transition-state theory on r²SCAN+rVV10 gives the reaction Hf(NMe2)4 → Hf(NMe2)3* + NMe2* (Hf(NMe2)4 = tetrakis(dimethylamido)hafnium) at a full inhibitor layer of methanethiol (bound by MeSH → CH3S* + ½ H2; 6.1 per nm²), less one molecule per cell, on clean Cu(111) surface (in-plane cell area 1.48 nm², pressure of the gas 10 Pa) (remark: not checked against measurements; the inhibitors move aside, over an unknown barrier; with estimated vibrations) a log10 of the first-order pre-exponential factor for reaction of the adsorbed species in s⁻¹ at 250 °C of 13.1 and a log10 of the first-order rate constant for reaction of the adsorbed species, in s⁻¹, at 250 °C of 6.4. transition-state theory on r²SCAN+rVV10 predicts that the reaction [C2H3O2]* + HfCl4 → Cl* + [C2H3O2]HfCl3* at a full inhibitor layer of acetic acid (bound by AcOH + OH* → C2H3O2* + H2O; 4.1 per nm²) on amorphous TiO2 with 4.1 OH per nm² (1.46 nm² cell, gas at 10 Pa) (remark: not checked against measurements; from a constrained structure, not a true saddle; one patch of a glass that a learned potential made; the constraint may raise the top; the top lies beyond the product, and no barrier on the way was located; with estimated vibrations) has a log10 of the first-order pre-exponential factor for reaction of the adsorbed species in s⁻¹ at 250 °C of 13.1. transition-state theory on r²SCAN+rVV10 predicts that the reaction Hf(NMe2)4 → Hf(NMe2)3* + NMe2* (Hf(NMe2)4 = tetrakis(dimethylamido)hafnium) at a full inhibitor layer of methanesulfonic acid (bound by MeSO3H → CH3SO3* + ½ H2; 6.1 per nm²), less one molecule per cell, on bare W(110) (1.48 nm² cell, gas at 10 Pa) (remark: not checked against measurements; a lower path may exist; from a constrained structure, not a true saddle; its electronic state is in doubt; the inhibitors move aside, over an unknown barrier; with estimated vibrations) has a log10 of the first-order pre-exponential factor for reaction of the adsorbed species in s⁻¹ at 250 °C of 8.2 and a log10 of the first-order rate constant for reaction of the adsorbed species, in s⁻¹, at 250 °C of -24.6. transition-state theory on r²SCAN+rVV10 gives the reaction [C5H9O2]* + MoCl5 → Cl* + [C5H9O2]MoCl4 at a full inhibitor layer of pivalic acid (bound by tBuCOOH + NH2* → C5H9O2* + NH3; 3.4 per nm²), less one molecule per cell, on amorphous Si3N4 surface with 4.3 NH2 nm⁻² and 4.3 NH nm⁻² (in-plane cell area 1.16 nm², pressure of the gas 10 Pa) (remark: not checked against measurements; its edge-sharing tetrahedra may be unusually reactive; one patch of a glass that a learned potential made; the slab has a lower form; with estimated vibrations) a log10 of the first-order pre-exponential factor for reaction of the adsorbed species in s⁻¹ at 400 °C of 13.2 and a log10 of the first-order rate constant for reaction of the adsorbed species, in s⁻¹, at 400 °C of -9.0. transition-state theory on r²SCAN+rVV10 predicts that the reaction Mo(MeCp)(CO)2(NO) → Mo(CO)2(NO)* + MeCp* (opening one of the surface's Si-Si bonds; Mo(MeCp)(CO)2(NO) = dicarbonyl(methylcyclopentadienyl)(nitrosyl)molybdenum) on H-capped silicon (100)-(2×1) surface, one H on each atom of the dimers (in-plane cell area 1.18 nm², pressure of the gas 10 Pa) (remark: this method missed its lab check on sticking probabilities; a lower path may exist; with estimated vibrations) has a log10 of the first-order pre-exponential factor for reaction of the adsorbed species in s⁻¹ at 250 °C of 12.7 and a log10 of the first-order rate constant for reaction of the adsorbed species, in s⁻¹, at 250 °C of -14.5. transition-state theory on r²SCAN+rVV10 gives the reaction [C6H17N2Si]* + RuCp2 → C5H5* + [C6H17N2Si]Ru(C5H5)* (RuCp2 = bis(cyclopentadienyl)ruthenium) at a full inhibitor layer of bis(dimethylamino)dimethylsilane (bound by SiMe2(NMe2)2 → SiC6H17N2* + ½ H2; 1.9 per nm²), less one molecule per cell, on clean Ru(0001) surface (in-plane cell area 1.57 nm², pressure of the gas 10 Pa) (remark: not checked against measurements; from a constrained structure, not a true saddle; with estimated vibrations) a log10 of the first-order pre-exponential factor for reaction of the adsorbed species in s⁻¹ at 250 °C of 11.9 and a log10 of the first-order rate constant for reaction of the adsorbed species, in s⁻¹, at 250 °C of -1.3. transition-state theory on r²SCAN+rVV10 predicts that the reaction O-H* + MoOF4 → O-MoOF3* + HF at a full inhibitor layer of aniline (bound by aniline + OH* → C6H6N* + H2O; 4.5 per nm²) on OH-terminated amorphous Al2O3 (7.2 OH nm⁻²) (in-plane cell area 1.11 nm², pressure of the gas 10 Pa) (remark: not checked against measurements; from a constrained structure, not a true saddle; one patch of a glass that a learned potential made; the slab has a lower form; the true top may be higher; with estimated vibrations) has a log10 of the first-order pre-exponential factor for reaction of the adsorbed species in s⁻¹ at 400 °C of 11.1 and a log10 of the first-order rate constant for reaction of the adsorbed species, in s⁻¹, at 400 °C of -1.0. transition-state theory on r²SCAN+rVV10 predicts that the reaction [CH3O]* + Ru(EtCp)2 → EtCp* + [CH3O]Ru(EtCp) (Ru(EtCp)2 = bis(ethylcyclopentadienyl)ruthenium) at a full inhibitor layer of trimethoxy(propyl)silane (bound by Si(nPr)(OMe)3 → SiC5H13O2* + CH3O*; 1.7 per nm²), less one molecule per cell, on clean (100) surface of TiN (in-plane cell area 1.78 nm², pressure of the gas 10 Pa) (remark: not checked against measurements; an unconfirmed saddle; its electronic state is in doubt; with estimated vibrations) has a log10 of the first-order pre-exponential factor for reaction of the adsorbed species in s⁻¹ at 250 °C of 13.5 and a log10 of the first-order rate constant for reaction of the adsorbed species, in s⁻¹, at 250 °C of -9.3.